DFT results

## slab model of the monoclinic HfO₂ (100) surface (P21/c, free-standing, 6 cation layers), 2 O replaced by 2 F apiece on each surface per 27 Å² cell
HSE06 on r2SCAN+rVV10 geometries results
remark: not checked against measurements; the k-mesh can miss a band edge
bulk-referenced electron affinity (average of the two surfaces): 2.63 eV